Compound  Space group  Functional  Theoretical density [g/cm^3]  ΔE vs. competing phases [meV per atom]
CsCuMnF₅ (cesium copper manganese fluoride)  Imma  r²SCAN+U  4.39  -13